First-principles data

Q: What does GGA-PBE give for the (010) surface of TiPtSi2 (Pmc21, no. 26) (4.7 Å thin film)?
A: The workfunction is 4.8 eV.

Task: estimate the GGA-PBE result for CoNi3Si8 (P4/mmm).
Answer: electronic DOS in a window of about ±0.4 eV centered on the Fermi energy 0.235 states/eV per atom

Q: What does GGA-PBE give for the (100) surface of IrSbTe (Pca21, no. 29) (6.4 Å thin film) (remark: doubtful: it includes the strain energy of another functional's geometry)?
A: The surface energy is 0.9 J m-2.

Q: What does GGA-PBEsol give for the (10-10) surface of CoCu3Sn4 (P-3m1, no. 164) (7.0 Å thin film)?
A: The electronic DOS in a window of about ±0.2 eV centered on the Fermi energy is 0.704 states/eV per atom.